r2SCAN on HSE06 geometries run on h-BN (P63/mmc), Al on B's site next to B on N's site, at the measured lattice, charge +1, spin 1/2, about Cs symmetry, nucleus: B with 2 B at 1.59 to 1.60 Å, part of the defect and with the most spin finished: quadrupole coupling eQVzz/h of ¹¹B = -6.11 MHz, net spin on the atom (in its Voronoi cell) = 0.487 electrons
r2SCAN meta-GGA run on non-crystalline In–Ga–Zn oxide with [In]:[Ga]:[Zn] = 3:2:1, O atom (bonded to 2 In and 1 Ga; 3.59 Å from the defect) at an O vacancy (charge +2; the missing O was bonded to 1 In and 2 Ga; nearest metals Ga at 1.9 Å, Ga at 2.1 Å, In at 2.1 Å, In at 3.3 Å and Ga at 3.5 Å) (remark: such values missed their lab check; a learned potential made the glass; includes a lasting rearrangement of the glass; the sign means little, as η is near 1) finished: quadrupole coupling C_Q of ¹⁷O = 4.06 MHz, field-gradient asymmetry η = 1
r2SCAN+rVV10 run on (0001) face of β-Si3N4 bearing 6.0 NH2 and 6.0 NH per 100 Å², reaction N-H* + ZrCp(NMe2)3 → N-Zr(NMe2)3* + CpH (first ligand exchange), in-plane supercell area of 1.50 nm² (remark: not checked against measurements) finished: adsorption energy before reaction (negative if bound) = -0.80 eV, reaction energy (from the separated reactants to the separated products) = 0.49 eV, reaction energy (from the separated reactants to the separated products, at the best site found) = 0.29 eV, reaction energy (from the separated reactants to the adsorbed products, before desorption) = 0.33 eV, desorption energy of the gaseous product = 0.16 eV
LAK on r2SCAN geometries run on InGaZnO4 (R3m) with [Hf_Zn] = 4.9×10²⁰ cm⁻³ (4% of all Zn sites), periodically doped crystal, Ga and Zn segregated by layer, neutral dopants, cell held at the pristine r2SCAN size and shape, no spin-orbit interaction (remark: the same calculation in HSE06 missed its lab check) finished: Fermi level above the valence band edge = 3.073 eV, rise of the absorption edge = 1.105 eV, optical effective mass of the electrons = 0.416 m_e, unscreened plasma energy = 1.80 eV